Computed values

## amorphous InGaZnO4 of low density (5.53 g/cm³), Zn atom (neighbours O at 1.89 and 1.93 Å; H at 1.68 and 1.75 Å; nearest metal Ga at 3.15 Å; 1.68 Å from the defect) at an O vacancy holding two H (charge +1; as two H on metals; the missing O was bonded to 1 Ga and 2 Zn; nearest metals Zn at 1.8 Å, Ga at 2.2 Å, Zn at 2.5 Å, Zn at 3.3 Å and Ga at 3.7 Å)
HSE06 on r2SCAN geometries results
remark: a learned potential made the glass; the structure isn't a minimum in HSE06; this form is never the stable one in HSE06
s-projected atomic spin population (PAW sphere): -0.014 electrons
p contribution to the atom's net spin in its projector augmented-wave (PAW) sphere: 0.013 electrons
d-orbital spin population in the atom's PAW sphere: 0.052 electrons